Q: What does r2SCAN (VASP, relaxed, test path: True) give for O migration along Si⁰–Si²⁺–O at the Si(001)/SiO2 interface (model A, entry 15, Si–Si distance 2.34 Å, Si–O–Si angle 138°)?
A: The ΔE of the hop is 5.81 eV and the migration energy is 5.81 eV.

Task: estimate the PET-MAD (a learned potential) result for B hopping along Si¹⁺-O-Si²⁺ at a rough Si(001)/SiO2 interface (across 19: Si-O-Si 146°) at +6.0% strain.
Answer: ΔE of the hop 0.0901 eV and migration energy 0.931 eV